With rev-vdW-DF2, we obtain for Ru(CO)4 adsorbed on Ru(0001) precovered with 9.8 H per nm² (1.02 nm² cell) (remark: a ligand is bound by another atom than usual; it may split as it lands) a length of the Ru–O bond in the adsorbed state of 2.31 Å.